First-principles data

[PET-OMAD-S (machine-learned potential)] InCdBiBr4Cl2 (C2): bulk elastic modulus = 18 GPa